First-principles data

osmium (space group P63/mmc) was studied in DFT-PBEsol, where its cohesive energy equals 9.46 eV/atom. Measurements on it find a cohesive energy of 791 kJ/mol (atomisation enthalpy).
HF-treated amorphous Al2O3 (bare before treatment, 7.2 HF/nm² adsorbed) (1.11 nm² cell) was studied in r2SCAN+rVV10 (remark: a rebuilt layer, which a real surface needn't reach; from a provisional projection; one patch of a glass that a learned potential made), where its mean ICOHP of the intact back bonds to Al before the modification (surface O bonded to 1 H of the added atoms) equals -6.54 eV and its mean ICOHP of the intact back bonds to Al after the modification (surface O bonded to 1 H of the added atoms) equals -5.35 eV.